compound	system	functional	remark	result
[Bi(C10H12N2O8)(H2O)2]⁻(aq)	dodecahedral, singlet, ligand bound by 2 amine N and 4 carboxyl O; ligand, in any protonation state: ethylenediaminetetraacetate	ωB97M-V/SMD//B3LYP-D4 with no outer waters	-	HOMO energy -9.117 eV; LUMO energy (may be a diffuse state) 0.744 eV; continuum solvation energy -359.1 kJ/mol; dipole moment (about the center of mass) 4.61 D
polar orthorhombic (Pca21) ZrO2 with La on 3.12% of the cation sites, Sc on 3.12% of the cation sites and compensating vacancies on 1.56% of the O sites	stress-free, one quasi-random Zr30LaScO63 cell, uniform polarization reversal through the tetragonal structure	r2SCAN+rVV10	-	volume per cation site (at the transition state) 34.26 Å³; calculated band gap (at the transition state) 4.02 eV
bare, unpassivated (110) In0.5Ga0.5As	Cl atom (bonded to As and In of the surface) of reacted ClF3 (split into Cl (on As and In), F (on Ga), F (on In) and F (on Ga and In)), coverage 0.69 per nm²	HSE06 ΔSCF on r2SCAN+rVV10 geometries	not checked against measurements; the alloy is an ordered stand-in; other products may be lower	core-level Cl 2p3/2 binding-energy shift (relative to Cl bonded to 3 F in gaseous ClF3) -9.35 eV
reaction Ni(Me-amd)2(g) + Al(CH3)3(g) → NiAl(s) + CH3NC(CH3)NCH2(g) + CH3CHNCH3(g) + 3/2 C2H4(g) + HCN(g) + 5/2 H2(g)	Me-amd: N,N'-dimethylacetamidinate	rev-vdW-DF2	this method missed its lab check, putting depositions too far uphill	electronic reaction energy 2.58 eV; reaction free energy with each gas at 1 bar (200 °C) -1.10 eV; reaction free energy with each gas at 1 bar (300 °C) -1.74 eV; reaction free energy with each gas at 1 bar (400 °C) -2.37 eV